With rev-vdW-DF2, we obtain for decomposition of adsorbed Si(CH3)3 to adsorbed Si(CH3)2 and adsorbed CH3 on Al-terminated θ-CuAl2(001) a stretched Si-C bond length in the TS geometry (bond breaking) of 2.65 angstrom, a TS imaginary mode frequency with a frozen slab (absolute value) of 162 cm⁻¹, a net adsorbate charge at the transition state from Bader analysis of -1.03 e and a ZPE correction to the forward barrier of -0.05 eV.
With rev-vdW-DF2, we obtain for the reaction cyclo[CH(Si)CHCHCHCH]* → (Cp)* + Si* on Si-terminated NiSi2(111) a stretched Si-C bond length in the TS geometry (bond breaking) of 2.15 angstrom, a TS imaginary mode frequency with a frozen slab (absolute value) of 123 cm⁻¹, a net adsorbate charge at the transition state from Bader analysis of 0.05 e and a ZPE correction to the forward barrier of -0.04 eV.
With rev-vdW-DF2, we obtain for the reaction cyclo[CH(SiI2)CHCHCHCH]* → (Cp)* + SiI2* on Si-terminated IrSi(011) (axes b < a < c) a stretched Si-C bond length in the TS geometry (bond breaking) of 2.21 angstrom, a TS imaginary mode frequency with a frozen slab (absolute value) of 151 cm⁻¹, a net adsorbate charge at the transition state from Bader analysis of -0.60 e and a ZPE correction to the forward barrier of -0.06 eV.
Calculations on cyclo[CH(SiH)CHCHCHCH](ads) → Cp(ads) + SiH(ads) on the mixed Ru/Si-terminated (110) surface of CsCl-structured RuSi with rev-vdW-DF2 (remark: the saddle has no imaginary mode on a rigid slab) yield a stretched Si-C bond length in the TS geometry (bond breaking) of 2.71 angstrom, a net adsorbate charge at the transition state from Bader analysis of -0.23 e and a ZPE correction to the forward barrier of -0.02 eV.